DFT results

Calculations on the surface reaction Mo(HBr)(NH)Br(ads) → Mo(NH)Br(ads) + HBr(ads) on Mo/N-terminated β-Mo$_2$N(001) with harmonic transition-state theory on RPBE//rev-vdW-DF2 yield a log₁₀(k_−1/s⁻¹), reverse step, per site with θ = 1 for each reacting adsorbate, T = 300 °C of 5.0.